DFT results

Crystal & Symmetry & Method & V/N [A^3/atom] \\
\hline
HfZrIn & P4/nmm & BEEF-vdW & 23.5 \\